First-principles data

Crystal, Symmetry, System, Functional, Remark, Result
ordered Hf0.5Zr0.5O2, "Pc, no. 7", "V(O)-H(i), 1Hf+2Zr-coordinated O site (mean 2.11 Å), net spin polarization 0 μB in the +1 charge state and 1 μB in the 0 charge state", r²SCAN, "one charge is never the lowest (negative U); from an extrapolated curve; such barriers missed their lab check, and real ones can be far lower", "electron capture barrier Eb (classical, CCD, initial charge state q = +1) 0.05 eV; nonradiative electron capture barrier in the Marcus approximation, charge state +1 before capture 0.07 eV"
a-InGaZnO (In:Ga:Zn = 10:1:1), -, "O atom (bonded to 4 In; 3.75 Å from the defect) at interstitial H (charge -1; as a hydroxyl; nearest metals Ga at 2.5 Å, In at 2.7 Å, In at 2.9 Å, In at 2.9 Å and In at 2.9 Å)", LAK on r2SCAN geometries, "such values missed their lab check; a learned potential made the glass; metals trap two of the electrons, and in HSE06 such forms are almost never as stable as charge +1", nuclear quadrupole coupling constant C_Q of ¹⁷O 1.93 MHz